Calculated properties

Formula, Case, Method, Remark, Enthalpy change from the free reactants at 298 K [kJ mol⁻¹]
pre-reactive complex for the protonolysis reaction RhCl(CO)2 + H2O2 → Rh(OOH)(CO)2 + HCl in the gas phase, spin-zero state, ωB97M-V//ωB97X-D3(BJ), not checked against measurements, -108.2
product adduct in the gas-phase ligand-exchange reaction of MoCl4 with AlI3 to give MoCl3I and AlClI2, 2S+1 = 3, ωB97M-V//ωB97X-D3(BJ), not checked against measurements, -92.6
an intermediate of the gas-phase ligand exchange AlH(CH3)2 + AlCl3 → AlH(CH3)Cl + Al(CH3)Cl2, "singlet, with both the old and the new bonds", PW6B95-D3(BJ)//ωB97X-D3(BJ), not checked against measurements, -124.1
pre-reaction complex of the gas-phase addition WOF4 + NH3 → W(NH2)(OH)F4, spin-zero state, PBE0-D3(BJ)//ωB97X-D3(BJ), not checked against measurements, -67.5
an intermediate of the gas-phase ligand exchange HfF4 + AlI3 → HfF3I + AlFI2, "singlet, with both the old and the new bonds, off the path", ωB97M-V//ωB97X-D3(BJ), not checked against measurements, -118.1
reactant complex of the gas-phase oxidative addition Ru(PhEt) + CH3OH → RuH(CH3O)(PhEt), triplet; PhEt: ethylbenzene, r2SCAN-D4//ωB97X-D3(BJ) (ωB97X-V for some structures), not checked against measurements, -71.4
pre-reactive complex for the protonolysis reaction NbF5 + N2H4 → Nb(NH2NH)F4 + HF in the gas phase, spin-zero state, ωB97M-V//ωB97X-D3(BJ), not checked against measurements, -124.2
gas-phase encounter complex of WCl5 and C6H5OH leading to W(OC6H5)Cl4 and HCl, "doublet; second reactant: a molecular model of a phenolic hydroxyl; surface modeled: an oxidised carbon mask, or a resist", PW6B95-D3(BJ)//ωB97X-D3(BJ), not checked against measurements; strong spin-orbit coupling is left out, -54.6
encounter complex for gas-phase conversion of WCl5 and SiH2I2 into WCl4I and SiH2ClI by ligand exchange, multiplicity: doublet, ωB97M-V//ωB97X-D3(BJ), not checked against measurements; strong spin-orbit coupling is left out, -16.0
intermediate of the gas-phase ligand exchange Ir(acac)(cod) + Si2H6 → IrH(cod) + CH3C(O)CHC(CH3)OSiH2SiH3, "singlet, whose only reacting bonds are the old Ir-O and the new Ir-H; acac: acetylacetonate, cod: 1,5-cyclooctadiene", r2SCAN-D4//ωB97X-D3(BJ), not checked against measurements, -57.3
product complex for the gas-phase silylation reaction HfF4 + SiH4 → Hf(SiH3)F3 + HF, spin-zero state, PW6B95-D3(BJ)//ωB97X-D3(BJ), not checked against measurements, 178.3
the reactant complex of the gas-phase reaction Ru(chd)(CO)2 + Si(OOH)(OSiH3)3 → RuH(OOSi(OSiH3)3)(chd)(CO)2, "singlet; second reactant: a molecular model of a hydroperoxide; surface modeled: silica; chd: 1,3-cyclohexadiene", ωB97M-V//ωB97X-D3(BJ), not checked against measurements, -129.7
oxidative-addition intermediate for RhCl(CO)2(g) + SiH4(g) → RhH(SiH3)Cl(CO)2(g), "total spin 0, having both the existing and the new bonds", PW6B95-D3(BJ)//ωB97X-D3(BJ), not checked against measurements, -71.2
the reactant complex of the gas-phase protolysis ZrF4 + N2H4 → Zr(NH2NH)F3 + HF, singlet, PBE0-D3(BJ)//ωB97X-D3(BJ), not checked against measurements, -95.6
gas-phase encounter complex of Al(CH3)3 and Si(OCH3)(OSiH3)3 leading to Al(CH3O)(CH3)2 and Si(CH3)(OSiH3)3, singlet; second reactant: a molecular model of a methoxy group; surface modeled: silica, r2SCAN-D4//ωB97X-D3(BJ), not checked against measurements, -76.4
product adduct in the gas-phase ligand-exchange reaction of MoO2Br2 with AlI3 to give MoO2BrI and AlBrI2, spin-zero state, ωB97M-V//ωB97X-D3(BJ), not checked against measurements, -88.7